{"formula": "HfTa2N4H2", "sg": "P-3m1", "xc": "DFT (PBEsol)", "volume [Å³ per atom]": 10}
{"formula": "Pt2SeS", "sg": "P-4m2", "xc": "HSE06 hybrid DFT", "volume [Å³ per atom]": 20}